formula	space group	case	theory	remark	result
initially bare Si(100), with buckled dimers (p(2×2)), after adsorbing 10.2 I per nm²	-	reaction 1/2 I2(g) → I(surface), 1.18 nm² cell	(RPA+rSE)@PBEsol//r2SCAN+rVV10	r2SCAN+rVV10 missed its lab check on metals; a rebuilt layer, which a real surface needn't reach	average ΔE of reaction over the coverage range from zero to the present coverage -1.27 eV
BN	F-43m	Fe dopant on a B site (Fe<sub>B</sub>), charge -1, spin 2, about D2d symmetry, nucleus: N with 4 B at 1.54 to 1.57 Å, 3.99 Å from the atom with the most spin, mean of 8 alike	DFT-HSE06	-	¹⁴N HFC principal value A<sub>ii</sub> (lowest in magnitude) 0.66 MHz; nitrogen-14 hyperfine interaction tensor eigenvalue with the middle absolute value 0.68 MHz; ¹⁴N hyperfine A-tensor eigenvalue with the largest absolute value 1.15 MHz; part of the ¹⁴N hyperfine constant a<sub>iso</sub> due to core-electron spin polarization -0.07 MHz